Calculated properties

Task: estimate the GGA-PBEsol result for ScCuAg₄ intermetallic (space group R3m, No. 160).
Answer: volume 16.9 Å³/atom